Computed values

Compound	Space group	Theory	Result
monoclinic SrRu3O9	P21/m	r2SCAN	occupation n_4d per Ru atom 5.5; E_F-referenced center of mass of the occupied Ru 4d partial DOS -4.69 eV; occupation n_2p per O atom 4.8; E_F-referenced center of mass of the occupied O 2p partial DOS -3.72 eV
Ca3Ir2Ge2	Pbcm	r2SCAN	occupation n_5d per Ir atom 8.4; E_F-referenced center of mass of the occupied Ir 5d partial DOS -2.43 eV; occupation n_4s per Ge atom 1.6; E_F-referenced center of mass of the occupied Ge 4s partial DOS -8.88 eV; occupation n_4p per Ge atom 3.5; E_F-referenced center of mass of the occupied Ge 4p partial DOS -2.84 eV
BaRhCuSb2	P4/nmm	r2SCAN	occupation n_5s per Sb atom 1.7; E_F-referenced center of mass of the occupied Sb 5s partial DOS -9.72 eV; occupation n_5p per Sb atom 3.8; E_F-referenced center of mass of the occupied Sb 5p partial DOS -3.32 eV
rhombohedral In3Ga3Bi	R-3	r2SCAN	occupation n_4p per Ga atom 1.9; E_F-referenced center of mass of the occupied Ga 4p partial DOS -3.83 eV; occupation n_6s per Bi atom 1.8; E_F-referenced center of mass of the occupied Bi 6s partial DOS -10.70 eV; occupation n_6p per Bi atom 3.0; E_F-referenced center of mass of the occupied Bi 6p partial DOS -2.93 eV
monoclinic PbGe4Se5	C2/m	r2SCAN	occupation n_6s per Pb atom 1.9; barycentre of the filled part of the Pb 6s band referenced to the valence band edge E_v -8.21 eV; occupation n_6p per Pb atom 1.7; occupation n_4s per Ge atom 1.9; barycentre of the filled part of the Ge 4s band referenced to the valence band edge E_v -7.48 eV; occupation n_4p per Ge atom 1.9
orthorhombic BiInO3	Pcca	r2SCAN	occupation n_6s per Bi atom 1.7; barycentre of the filled part of the Bi 6s band referenced to the valence band edge E_v -8.33 eV; occupation n_6p per Bi atom 1.4; barycentre of the filled part of the Bi 6p band referenced to the valence band edge E_v -3.58 eV; occupation n_5s per In atom 0.6; barycentre of the filled part of the In 5s band referenced to the valence band edge E_v -4.92 eV
monoclinic Tl3Ba2NpTe6	C2/m	r2SCAN+rVV10	occupation n_6s per Tl atom 1.9; E_F-referenced center of mass of the occupied Tl 6s partial DOS -4.49 eV; occupation n_6p per Tl atom 1.2; occupation n_5p per Ba atom 6.0; E_F-referenced center of mass of the occupied Ba 5p partial DOS -12.93 eV; occupation n_6d per Np atom 2.4
EuPdSbO6	P-31c	r2SCAN	occupation n_5s per Sb atom 0.7; barycentre of the filled part of the Sb 5s band referenced to the valence band edge E_v -7.87 eV; occupation n_5p per Sb atom 1.0; barycentre of the filled part of the Sb 5p band referenced to the valence band edge E_v -4.78 eV; occupation n_2p per O atom 4.9; barycentre of the filled part of the O 2p band referenced to the valence band edge E_v -2.75 eV
orthorhombic GdIrGe	Pnma	r2SCAN	occupation n_4s per Ge atom 1.3; E_F-referenced center of mass of the occupied Ge 4s partial DOS -9.37 eV; occupation n_4p per Ge atom 2.8; E_F-referenced center of mass of the occupied Ge 4p partial DOS -3.55 eV
cubic IrZn4	Im-3m	r2SCAN	occupation n_5d per Ir atom 8.7; E_F-referenced center of mass of the occupied Ir 5d partial DOS -2.47 eV; occupation n_3d per Zn atom 10; E_F-referenced center of mass of the occupied Zn 3d partial DOS -6.84 eV
orthorhombic BaAg2SnSe4	Ama2	r2SCAN+rVV10	occupation n_4d per Ag atom 9.8; barycentre of the filled part of the Ag 4d band referenced to the valence band edge E_v -3.55 eV; occupation n_5p per Ba atom 6.0; barycentre of the filled part of the Ba 5p band referenced to the valence band edge E_v -12.97 eV; occupation n_5s per Sn atom 1.3; barycentre of the filled part of the Sn 5s band referenced to the valence band edge E_v -8.28 eV
V2Cr4Ge3C3	C2/c	r2SCAN	occupation n_3d per V atom 3.9; E_F-referenced center of mass of the occupied V 3d partial DOS -2.85 eV; occupation n_3d per Cr atom 5.1; E_F-referenced center of mass of the occupied Cr 3d partial DOS -2.76 eV; occupation n_4s per Ge atom 1.4; E_F-referenced center of mass of the occupied Ge 4s partial DOS -9.17 eV
KBiHg2F8	Pmmm	r2SCAN	occupation n_3p per K atom 6.0; barycentre of the filled part of the K 3p band referenced to the valence band edge E_v -9.36 eV; occupation n_6s per Bi atom 1.9; barycentre of the filled part of the Bi 6s band referenced to the valence band edge E_v -7.15 eV; occupation n_6p per Bi atom 0.9; barycentre of the filled part of the Bi 6p band referenced to the valence band edge E_v -3.84 eV
rhombohedral Ba3Ni7B2	R-3m	r2SCAN	occupation n_5p per Ba atom 5.9; E_F-referenced center of mass of the occupied Ba 5p partial DOS -13.61 eV; occupation n_3d per Ni atom 8.9; E_F-referenced center of mass of the occupied Ni 3d partial DOS -1.86 eV; occupation n_2p per B atom 2.9; E_F-referenced center of mass of the occupied B 2p partial DOS -3.95 eV
cubic Ni3CuN	Pm-3m	r2SCAN	occupation n_3d per Ni atom 8.7; E_F-referenced center of mass of the occupied Ni 3d partial DOS -1.95 eV; occupation n_3d per Cu atom 9.8; E_F-referenced center of mass of the occupied Cu 3d partial DOS -2.27 eV; occupation n_2p per N atom 4.3; E_F-referenced center of mass of the occupied N 2p partial DOS -7.02 eV
Sc2CrAlC	P4/mmm	r2SCAN	occupation n_3d per Sc atom 1.8; E_F-referenced center of mass of the occupied Sc 3d partial DOS -2.23 eV; occupation n_3d per Cr atom 4.9; E_F-referenced center of mass of the occupied Cr 3d partial DOS -2.14 eV; occupation n_3p per Al atom 2.6; E_F-referenced center of mass of the occupied Al 3p partial DOS -2.01 eV
monoclinic K2CaNpTe4	P2/m	r2SCAN+rVV10	occupation n_3p per K atom 6.0; barycentre of the filled part of the K 3p band referenced to the valence band edge E_v -13.46 eV; occupation n_6d per Np atom 2.3; occupation n_5f per Np atom 4.0; barycentre of the filled part of the Np 5f band referenced to the valence band edge E_v -0.87 eV; occupation n_5s per Te atom 1.7
rhombohedral Sc4CuAu2Ga	R-3m	r2SCAN	occupation n_4s per Ga atom 1.3; E_F-referenced center of mass of the occupied Ga 4s partial DOS -6.57 eV; occupation n_4p per Ga atom 2.8; E_F-referenced center of mass of the occupied Ga 4p partial DOS -2.45 eV
tetragonal Rh3GeB	P4/mbm	r2SCAN	occupation n_4d per Rh atom 8.3; E_F-referenced center of mass of the occupied Rh 4d partial DOS -2.97 eV; occupation n_4s per Ge atom 1.4; E_F-referenced center of mass of the occupied Ge 4s partial DOS -9.73 eV; occupation n_4p per Ge atom 2.5; E_F-referenced center of mass of the occupied Ge 4p partial DOS -4.43 eV
orthorhombic AgZnAl14	Amm2	r2SCAN	occupation n_4d per Ag atom 9.7; E_F-referenced center of mass of the occupied Ag 4d partial DOS -6.14 eV; occupation n_3d per Zn atom 9.9; E_F-referenced center of mass of the occupied Zn 3d partial DOS -8.04 eV; occupation n_3p per Al atom 2.1; E_F-referenced center of mass of the occupied Al 3p partial DOS -4.53 eV
tetragonal Mg4Pt15Al	P4/mmm	r2SCAN	occupation n_5d per Pt atom 9.0; E_F-referenced center of mass of the occupied Pt 5d partial DOS -3.38 eV; occupation n_3p per Al atom 2.1; E_F-referenced center of mass of the occupied Al 3p partial DOS -5.02 eV
TlScCl4	P2/c	r2SCAN+rVV10	occupation n_6s per Tl atom 1.9; barycentre of the filled part of the Tl 6s band referenced to the valence band edge E_v -2.87 eV; occupation n_6p per Tl atom 0.7; occupation n_3d per Sc atom 1.5; occupation n_3p per Cl atom 5.4; barycentre of the filled part of the Cl 3p band referenced to the valence band edge E_v -1.92 eV
orthorhombic Ba2Au5Sn3	Ibam	r2SCAN	occupation n_5p per Sn atom 3.2; E_F-referenced center of mass of the occupied Sn 5p partial DOS -2.89 eV
hexagonal KLu3F10	P63mc	r2SCAN	occupation n_2p per F atom 5.6; barycentre of the filled part of the F 2p band referenced to the valence band edge E_v -2.10 eV